First-principles data

Calculations on SmPtSn (space group P-62m) with r²SCAN yield a DOS at EF of 0.29 per eV per atom.
With r²SCAN, we obtain for V3Rh2Ir (space group Ima2) a DOS at EF of 0.51 per eV per atom.
With r²SCAN, we obtain for Ta2Ni9Au (space group P4/mmm) a DOS at EF of 0.25 per eV per atom.
With r²SCAN, we obtain for Mg3Zr4 (space group P6_3/m) a DOS at EF of 0.79 per eV per atom.
With r2SCAN+rVV10, we obtain for Tm5Sb3 (space group P6_3/mcm) a DOS at EF of 0.67 per eV per atom.
With r²SCAN, we obtain for YZr11 (space group P6/mmm) a DOS at EF of 1.02 per eV per atom.
With r²SCAN, we obtain for Ni5B2P (space group I4/mcm) a DOS at EF of 0.44 per eV per atom.
With r²SCAN, we obtain for Au4Zn3 (space group R-3) a DOS at EF of 0.24 per eV per atom.
With r²SCAN, we obtain for MgAg2Ga3 (space group Cmmm) a DOS at EF of 0.34 per eV per atom.
With r²SCAN, we obtain for V2Fe3Ge (space group P6_3/mmc) a DOS at EF of 0.90 per eV per atom.
With r²SCAN, we obtain for Ta5AlGe2 (space group I4/mcm) a DOS at EF of 0.18 per eV per atom.
Calculations on In10GaSn4 (space group I4/m) with r²SCAN yield a DOS at EF of 0.26 per eV per atom.
With r²SCAN, we obtain for double perovskite Sr2MgReO6 a DOS at EF of 0.36 per eV per atom.
With r²SCAN, we obtain for Zr5S8 (space group R-3m) a DOS at EF of 0.36 per eV per atom.
With r²SCAN, we obtain for SrCo4Ga8 (space group I4/mmm) a DOS at EF of 0.41 per eV per atom.
Calculations on Nb10Mo (space group C2/m) with r²SCAN yield a DOS at EF of 1.22 per eV per atom.
With r2SCAN+rVV10, we obtain for In5I6 (space group C2/m) a DOS at EF of 0.34 per eV per atom.
With r²SCAN, we obtain for ZrTi2Ni3PdAs4 (space group Pm) a DOS at EF of 0.21 per eV per atom.
With r²SCAN, we obtain for Sr2Ni4GeSb3 (space group P-4m2) a DOS at EF of 0.54 per eV per atom.
Calculations on MgVRh (space group P4/nmm) with r²SCAN yield a DOS at EF of 0.47 per eV per atom.
With r²SCAN, we obtain for Cr2MnRuN (space group Amm2) a DOS at EF of 0.57 per eV per atom.
With r²SCAN, we obtain for MnAuSe2 (space group R-3m) a DOS at EF of 0.27 per eV per atom.
Calculations on ZrNb3In2C2 (space group P3m1) with r²SCAN yield a DOS at EF of 0.33 per eV per atom.
With r²SCAN, we obtain for Nb2Ru5Ge (space group Pbam) a DOS at EF of 0.65 per eV per atom.
Calculations on Y5Co3 (space group I4/mcm) with r²SCAN yield a DOS at EF of 0.63 per eV per atom.
With r²SCAN, we obtain for SrNiSn2 (space group Pnma) a DOS at EF of 0.41 per eV per atom.
With r²SCAN, we obtain for Sc3Pd2Ga7 (space group Cmmm) a DOS at EF of 0.41 per eV per atom.
With r²SCAN, we obtain for HfVPd6 (space group P4/mmm) a DOS at EF of 0.29 per eV per atom.
Calculations on Pd9Cu2Bi (space group P4/mmm) with r²SCAN yield a DOS at EF of 0.85 per eV per atom.
Calculations on MgZr8 (space group I4/mmm) with r²SCAN yield a DOS at EF of 0.99 per eV per atom.
Calculations on La8P3Te3S (space group R-3m) with r2SCAN+rVV10 yield a DOS at EF of 0.48 per eV per atom.
With r²SCAN, we obtain for Ba3Sr3Ag2In (space group P-62m) a DOS at EF of 0.96 per eV per atom.